Compound  Space group  System  Method  Remark  Result
SnSb2Te4  #166  Ir_Sb defect, 1 in 8  rMS-RPBEl  doubtful: it includes the strain energy of another functional's geometry  substitution energy E_sub 0.56 eV
Cd2Zn3SSe4  C2  (100) surface, 4.6 Å film  r2SCAN+D4  -  EA 4.39 eV
Ti2Pt3Ni3  Pmmm  Hf substituting for Ti, 1 in 8  r2SCAN+rVV10  -  near-Fermi-level density of states (DOS, window half-width ≈ 0.4 eV) 0.485 states/eV per atom
CdGa2Se2Te2  #5  As_Te defect, 1 in 10  DFT (PBEsol)  doubtful  theoretical maximum gap around the Fermi energy 0.794 eV
Ca2Rh3Zn  #166  Ca_Zn⁰ defect, 24-atom cell, from the pure elements  HSE06 hybrid DFT  doubtful: it includes the strain energy of another functional's geometry  ΔE_f 1.77 eV
ZrTiGe4O12  C2  neutral O vacancy (site 2 of 6), 36-atom cell, from the pure elements  r2SCAN meta-GGA  -  ΔE_f 4.53 eV
C15 ScNi2  -  Nb_Sc defect, 1 in 8  DFT (PBEsol)  -  near-Fermi-level density of states (DOS, window half-width ≈ 0.4 eV) 0.865 states/eV per atom
pentavanadium octasulfide (V5S8)  #12  Nb_V defect (site 3 of 3), 1 in 10  DFT (PBEsol)  -  near-Fermi-level density of states (DOS, window half-width ≈ 0.4 eV) 0.628 states/eV per atom; spin polarization around the Fermi energy 19.31 %; M_tot per cell 2.743 μB; maximum site-projected spin moment 1.411 μB
KYSiSe3S  #4  -  HSE06 hybrid DFT  -  atomic volume 27.6 Å^3/atom
(010) Cd4S3Te surface  #8  4.2 Å film  r2SCAN+rVV10  -  theoretical E_g (direct) 2.705 eV
Ba2Ag4SnGe3  P-4m2  neutral Ge vacancy (5-fold site), 30-atom cell  r2SCAN meta-GGA  -  near-Fermi-level density of states (DOS, window half-width ≈ 0.4 eV) 0.435 states/eV per atom
InSb3Te6  #6  -  PET-MAD-S 1.6 (machine-learned potential)  doubtful: it includes the strain energy of another functional's geometry  E_mix (ref. In2Te3 and Sb2Te3, both R-3m) -5.482 meV per atom
Pd3C  P6322  -  r2SCAN meta-GGA  -  near-Fermi-level density of states (DOS, window half-width ≈ 0.4 eV) 0.408 states/eV per atom; G_H 58.38 GPa; polycrystalline Young's modulus (Hill) 159.1 GPa; elastic modulus C11 262.6 GPa; elastic modulus C12 163.4 GPa; elastic modulus C13 155.1 GPa
Zr2TiN2  #12  -  PET-MAD-S 1.6 (machine-learned potential)  -  atomic volume 13.5 Å^3/atom
HfRuNiZn  #47  -  r2SCAN+rVV10  -  near-Fermi-level density of states (DOS, window half-width ≈ 0.4 eV) 0.245 states/eV per atom
Cu6BiO8  #225  C_i⁰ defect, 30-atom cell, from the pure elements  r2SCAN-L  doubtful: it includes the strain energy of another functional's geometry  ΔE_f 1.22 eV